Simulation summary

## RhAgP<sub>2</sub>O<sub>8</sub> in C2/m, No. 12, (001) biaxial strain, ε = +2%
GGA-PBEsol results
remark: doubtful
average volume per atom: 12.3 Å³/atom

## Ru12Al2Ge in I4/m
GGA-PBEsol results
remark: doubtful: the average over energy may be far from the value at the Fermi level itself, and can even change the other way
D(E) averaged from about 0.4 eV below to about 0.4 eV above E<sub>F</sub>: 1.129 states/eV per atom

## alpha-SrSiO3 in C2/c, -1% biaxial strain in the (010) plane
r²SCAN results
strain energy per atom: 1.572 meV/atom
avg. in-plane stress (+ = tension): -1.501 GPa

## intermetallic TaW<sub>3</sub>Co<sub>8</sub> in P-4m2, No. 115
HSE results
calculated E<sub>gap</sub>: 0.00 eV

## TiTaIrNi5 in Pmm2, -1.5% biaxial strain in the (010) plane, other dimensions held
HSE results
calculated E<sub>gap</sub>: 0.00 eV

## Zr<sub>6</sub>RuTeSe in P-6, No. 174
r2SCAN-L results
heat of formation: -0.66 eV atom⁻¹

## ordered In<sub>0.25</sub>Al<sub>0.75</sub>P<sub>0.75</sub>As<sub>0.25</sub> in P3m1, No. 156
MACE-MPA-0 (machine-learned potential) results
average volume per atom: 22.8 Å³/atom

## α-UH2O4, +3% equibiaxial strain in (100), other strain components zero
GGA-PBEsol results
calculated direct band gap: 1.901 eV

## intermetallic Hf<sub>4</sub>MnFe<sub>3</sub> in P4/mmm, No. 123, at 8 GPa
r2SCAN+SOC results
magnetization M: 0.04 μB per atom

## palladium zirconium fluoride PdZrF<sub>6</sub> in R-3, No. 148, at 6 GPa
PBEsol+SOC results
D(E) averaged from about 0.2 eV below to about 0.2 eV above E<sub>F</sub>: 1.076 states/eV per atom

## scandium bismuth selenide Sc<sub>4</sub>BiSe<sub>3</sub> in Pmmm, No. 47
HLE17 results
D(E) averaged from about 0.2 eV below to about 0.2 eV above E<sub>F</sub>: 0.710 states/eV per atom

## intermetallic MnCo<sub>3</sub>Al<sub>2</sub> in P-3m1, No. 164
OFR2 results
calculated E<sub>gap</sub>: 0.00 eV

## ordered Cs<sub>2</sub>GeCl<sub>2</sub>I<sub>0.5</sub>Br<sub>1.5</sub> in Amm2, No. 38
GGA-PBEsol results
conduction-band effective mass: 0.25 mₑ

## cesium hexafluororhenate(IV) in P-3m1, No. 164, (0001) biaxial strain, ε = +0.75%
r²SCAN results
average volume per atom: 19.0 Å³/atom

## intermetallic MnFe<sub>6</sub>Al<sub>5</sub> in Cmmm, No. 65, (001) biaxial strain, ε = -3%
GGA-PBEsol results
remark: doubtful
spin polarisation near the Fermi level: -13.73 %
strain energy per atom: 20.66 meV/atom

## intermetallic MoAu<sub>4</sub> in I4/mmm, No. 139
PET-MAD-S 1.6 (machine-learned potential) results
heat of formation: 0.13 eV atom⁻¹

## CeBiTe in P4/nmm, -3% biaxial strain in the (100) plane
GGA-PBEsol results
remark: doubtful
D(E) averaged from about 0.2 eV below to about 0.2 eV above E<sub>F</sub>: 3.008 states/eV per atom

## Y2TaNbSi2 in P-4m2
PET-MAD-S 1.6 (machine-learned potential) results
average volume per atom: 20.6 Å³/atom

## palladium tin phosphide Pd<sub>5</sub>SnP in P4/mmm, No. 123
r²SCAN results
bulk modulus: 172 GPa

## K<sub>2</sub>HfHF<sub>5</sub> in Amm2, No. 38
B3PW91 results
strong-absorption edge at α = 10 × 10⁴ cm⁻¹: 7.144 eV
reflectivity at 589 nm: 4.811 %
589 nm refractive index: 1.562
589 nm extinction coefficient: 0.000
193 nm refractive index: 1.779
193 nm extinction coefficient: 0.000

## PrSCl in P4/nmm, No. 129, +2.4% shear deformation between [110] and [001]
PBEsol+SOC results
magnetization M: 0.65 μB per atom

## intermetallic Hg<sub>7</sub>Cu in Cmmm, No. 65
GGA-PBEsol results
remark: without LO-TO splitting
highest optical phonon frequency at Γ: 137 cm^-1

## intermetallic CrIr<sub>3</sub> in Pm-3m, No. 221, +2.25% shear deformation between [110] and [001]
GGA-PBEsol results
D(E) averaged from about 0.2 eV below to about 0.2 eV above E<sub>F</sub>: 0.709 states/eV per atom
mean Fermi speed: 5.753 10⁵ m/s
spin polarisation near the Fermi level: 39.17 %
maximum local spin moment: 1.502 μ_B
strain energy per atom: 6.265 meV/atom
shear stress component: 6.647 GPa

## hafnium tantalum carbide HfTa<sub>2</sub>C in Amm2, No. 38
SevenNet-l3i5 (machine-learned potential) results
average volume per atom: 16.2 Å³/atom